r2SCAN+rVV10 run on single-layer SnTe with the SnS-type structure, uniform polarization reversal at fixed lattice, at the transition state (remark: not checked against measurements) finished: shortest tin–tellurium distance for 5-coordinate tin = 2.89 angstrom, largest Sn-Te separation within the 5-atom coordination shell of Sn = 3.34 angstrom